Relaxed structures from a DFT study of Ti(CH3) adsorbed on Si/Ti-terminated Ti5Si3(0001)

They can include metastable forms and reference structures, such as a clean host or a free molecule. Learned potentials proposed many of the starting structures, and made any amorphous part.

A slab (CH3Si36Ti55, net moment 4.2 μB), relaxed in rev-vdW-DF2 with the first 48 atoms held:
95
Lattice="12.894 0 0 -6.447 11.1665 0 0 0 25" pbc="T T F"
Si 6.447 0.807 6
Si 2.525 1.458 6
Si 10.369 1.458 6
Ti 0 1.858 6
Ti 4.838 2.793 6
Ti 8.056 2.793 6
Si 0 4.529 6
Si 3.922 5.18 6
Si 8.972 5.18 6
Ti 6.447 5.58 6
Ti -1.609 6.515 6
Ti 1.609 6.515 6
Si 6.447 8.251 6
Si -2.525 8.902 6
Si 2.525 8.902 6
Ti 0 9.303 6
Ti -4.838 10.237 6
Ti 4.838 10.237 6
Ti 4.298 0 7.276
Ti 8.596 0 7.276
Ti -2.149 3.722 7.276
Ti 2.149 3.722 7.276
Ti -4.298 7.444 7.276
Ti 4.298 7.444 7.276
Ti 1.609 0.929 8.552
Ti 11.285 0.929 8.552
Ti 6.447 1.864 8.552
Si 3.922 2.264 8.552
Si 8.972 2.264 8.552
Si 0 2.915 8.552
Ti 4.838 4.651 8.552
Ti 8.056 4.651 8.552
Ti 0 5.586 8.552
Si -2.525 5.987 8.552
Si 2.525 5.987 8.552
Si 6.447 6.637 8.552
Ti -1.609 8.373 8.552
Ti 1.609 8.373 8.552
Ti 6.447 9.308 8.552
Si -3.922 9.709 8.552
Si 3.922 9.709 8.552
Si 0 10.36 8.552
Ti 4.298 0 9.829
Ti 8.596 0 9.829
Ti -2.149 3.722 9.829
Ti 2.149 3.722 9.829
Ti -4.298 7.444 9.829
Ti 4.298 7.444 9.829
Si 6.434 0.777 11.085
Si 2.56 1.481 11.092
Si 10.371 1.48 11.058
Ti 0.015 1.83 11.076
Ti 4.866 2.817 11.081
Ti 8.05 2.795 11.122
Si -0.007 4.488 11.1
Si 3.891 5.203 11.097
Si 8.999 5.194 11.104
Ti 6.446 5.549 11.087
Ti -1.59 6.526 11.069
Ti 1.571 6.518 11.076
Si 6.453 8.219 11.089
Si -2.556 8.92 11.09
Si 2.553 8.896 11.142
Ti -0.002 9.269 11.085
Ti 4.871 10.249 11.075
Ti -4.862 10.259 11.082
Ti 8.618 0.013 12.389
Ti 4.282 0.011 12.529
Ti 2.151 3.734 12.541
Ti 10.725 3.694 12.549
Ti -4.301 7.45 12.543
Ti 4.322 7.441 12.539
Ti -1.57 8.336 13.434
Ti 1.627 0.938 13.469
Ti 11.277 0.954 13.455
Ti 6.451 1.867 13.464
Ti 8.049 4.641 13.476
Ti 4.825 4.668 13.479
Ti -0.003 5.608 13.456
Ti 6.482 9.302 13.463
Si 3.994 9.747 13.626
Si -0.007 10.374 13.63
Si 3.952 2.288 13.674
Si 0.003 2.896 13.659
Si -2.504 5.99 13.655
Si 2.497 6.024 13.662
Si 6.458 6.6 13.694
Ti 1.681 8.462 13.7
Si -3.93 9.725 13.677
Si 8.954 2.245 13.793
Ti 2.135 11.003 14.912
H 1.727 8.003 15.945
C 1.94 9.096 15.98
H 2.915 9.171 16.505
H 1.141 9.515 16.628

A slab (CH3Si36Ti55, net moment 5.1 μB), relaxed in rev-vdW-DF2 with the first 48 atoms held:
95
Lattice="12.894 0 0 -6.447 11.1665 0 0 0 25" pbc="T T F"
Si 6.447 0.807 6
Si 2.525 1.458 6
Si 10.369 1.458 6
Ti 0 1.858 6
Ti 4.838 2.793 6
Ti 8.056 2.793 6
Si 0 4.529 6
Si 3.922 5.18 6
Si 8.972 5.18 6
Ti 6.447 5.58 6
Ti -1.609 6.515 6
Ti 1.609 6.515 6
Si 6.447 8.251 6
Si -2.525 8.902 6
Si 2.525 8.902 6
Ti 0 9.303 6
Ti -4.838 10.237 6
Ti 4.838 10.237 6
Ti 4.298 0 7.276
Ti 8.596 0 7.276
Ti -2.149 3.722 7.276
Ti 2.149 3.722 7.276
Ti -4.298 7.444 7.276
Ti 4.298 7.444 7.276
Ti 1.609 0.929 8.552
Ti 11.285 0.929 8.552
Ti 6.447 1.864 8.552
Si 3.922 2.264 8.552
Si 8.972 2.264 8.552
Si 0 2.915 8.552
Ti 4.838 4.651 8.552
Ti 8.056 4.651 8.552
Ti 0 5.586 8.552
Si -2.525 5.987 8.552
Si 2.525 5.987 8.552
Si 6.447 6.637 8.552
Ti -1.609 8.373 8.552
Ti 1.609 8.373 8.552
Ti 6.447 9.308 8.552
Si -3.922 9.709 8.552
Si 3.922 9.709 8.552
Si 0 10.36 8.552
Ti 4.298 0 9.829
Ti 8.596 0 9.829
Ti -2.149 3.722 9.829
Ti 2.149 3.722 9.829
Ti -4.298 7.444 9.829
Ti 4.298 7.444 9.829
Si 6.447 0.773 11.1
Si 2.542 1.45 11.075
Si 10.34 1.475 11.1
Ti -0.002 1.85 11.112
Ti 4.846 2.795 11.112
Ti 8.03 2.811 11.08
Si -0.015 4.518 11.075
Si 3.919 5.199 11.075
Si 9.013 5.197 11.101
Ti 6.463 5.543 11.079
Ti -1.585 6.547 11.079
Ti 1.603 6.521 11.111
Si 6.442 8.207 11.101
Si -2.561 8.929 11.101
Si 2.554 8.919 11.1
Ti -0.002 9.271 11.081
Ti -4.878 10.243 11.079
Ti 4.866 10.251 11.081
Ti 2.149 3.722 12.378
Ti 4.294 0.017 12.543
Ti 8.595 -0.001 12.544
Ti -2.131 3.717 12.544
Ti -4.298 7.444 12.54
Ti 4.285 7.433 12.544
Ti 11.289 0.914 13.47
Ti 1.635 0.95 13.476
Ti 6.459 1.875 13.47
Ti 4.807 4.663 13.477
Ti 8.072 4.656 13.475
Ti 0.005 5.555 13.476
Ti -1.621 8.384 13.474
Ti 1.593 8.378 13.47
Ti 6.444 9.291 13.476
Si 3.937 2.285 13.744
Si 8.953 2.28 13.668
Si 0.011 2.893 13.746
Si -2.494 6 13.663
Si 2.501 5.988 13.744
Si 6.443 6.604 13.663
Si -3.949 9.729 13.662
Si 3.946 9.718 13.67
Si -0.005 10.335 13.67
Ti 2.151 3.724 15.008
C 2.162 3.727 17.096
H 2.266 2.694 17.472
H 1.219 4.158 17.476
H 3.01 4.332 17.463
